First-principles data

## Si dangling bond (backed by two Si and one O) near the interface of SiO2 on Si(001) (model 3), 0.7 Å into the Si from interface 2, total charge 0, reaction: Si• + H2O → Si-OH + H
LC-ωPBE results
remark: one path at one site in one model; the released atom ends up bonded, not free; an end point may not be fully relaxed; the path dips below its end; not checked against measurements
E_FS − E(DB⁰) − E(H2O, gas): 0.28 eV